compound, symmetry, theory, remark, result
Rb2MnSnCl6, Fm-3m, r²SCAN+U+rVV10, -, calculated energy band gap 2.82 eV
Rh5Ga2Sb, Pbam, r2SCAN, -, density of electronic states at ε_F 0.70 per eV per atom
Y6SnTe5, C2/m, r²SCAN+rVV10, -, interband ε_2 at 3 eV 5.5; interband ε_2 at 5 eV 8.4
CoRhPt2, P4mm, r2SCAN, -, "Drude plasma frequency 7.06 eV; rms Fermi velocity ⟨v_F²⟩^(1/2) 5.71 ×10⁵ m/s; ρ_0λ product 6.37 ×10⁻¹⁶ Ω m²; minimum plasma frequency 5.81 eV; ω_p,max 7.61 eV; electrical resistivity times electron mean free path (ρ·λ) for transport along the best axis 5.48 ×10⁻¹⁶ Ω m²"
La3SnO, C2/m, r²SCAN+rVV10, -, mean interband ε″ (800–2500 nm) 25
Rb3BiPu3Se8, C2/m, r²SCAN+rVV10, -, total spin moment (SOC included) 13.57 μB per formula unit
Ba2Bi2O2S3, C2/m, r²SCAN+rVV10, -, C11 76.8 GPa; C12 41.1 GPa; C13 29.1 GPa; C22 105 GPa; C23 22.8 GPa; C33 82.4 GPa
Ca3Ir3Zn, Cmcm, r2SCAN, -, atomic volume 21.4 Å3/atom
GdTlPo2, R-3m, r²SCAN+rVV10, -, calculated direct band gap 0.72 eV; calculated E_gap with SO coupling 0.28 eV
RhPt2Al2, Cmmm, r2SCAN, elastically unstable, ρ 12.6 g/cc
La5AsSe4, I4/mmm, r²SCAN+rVV10, -, mean interband ε″ (800–2500 nm) 3.2
ScAuIn2, I4/mmm, r2SCAN, -, Sc 3d projected DOS at the Fermi level (states/eV per Sc atom) 0.54; Au 5d projected DOS at the Fermi level (states/eV per Au atom) 0.065; In 5s projected DOS at the Fermi level (states/eV per In atom) 0.074; In 5p projected DOS at the Fermi level (states/eV per In atom) 0.22
MgHf12In3, P4/mmm, r2SCAN, -, ρ × λ (worst axis) 21.6 ×10⁻¹⁶ Ω m²
Y2Al2Ge, Cmcm, r2SCAN, -, reflectance (λ = 450 nm) 46 %; reflectance (λ = 550 nm) 47 %; reflectance (λ = 633 nm) 45 %; reflectance (λ = 650 nm) 44 %
MoFeP, P21/m, r2SCAN, -, mean Bader charge on molybdenum atoms 0.82 e; mean Bader charge on iron atoms 0.14 e; mean Bader charge on phosphorus atoms -0.96 e
Pt5Ga, Cmmm, r2SCAN, -, Re(ε) at 633 nm -11; Im(ε) at 633 nm 33